We ran HSE06 on CuPt5Co4 (101) (P4/mmm) (thickness t = 10.6 Å) (remark: doubtful: it includes the strain energy of another functional's geometry) and found that its E_surf is 1.73 J/m2.
When a V_Rh⁰ center in Ni3RhGe4 (Pm) (pure-element reservoirs, 32-atom supercell) is calculated with MACE-MPA-0 (machine-learned potential), the formation energy E_f is 1.67 eV.